Computed values

compound	case	method	remark	out-of-plane polar cation–anion displacement δ_z in cation plane 13 [Å]	out-of-plane polar cation–anion displacement δ_z in cation plane 14 [Å]	out-of-plane polar cation–anion displacement δ_z in cation plane 15 [Å]	out-of-plane polar cation–anion displacement δ_z in cation plane 16 [Å]
TiC(001)/P4mm-PbZr0.5Ti0.5O3(001)/TiC(001) capacitor under short-circuit boundary conditions	16 cation planes thick, ending in (Zr,Ti)O2 below and PbO above, ordered alloy, rock-salt TiC strained to fit the film, abrupt single-domain model, polarized toward the top interface, planes counted from the interface that the polarization points away from	r2SCAN+rVV10	not checked against measurements; the electrode is strained by up to 7.7%	0.32	0.39	0.31	0.34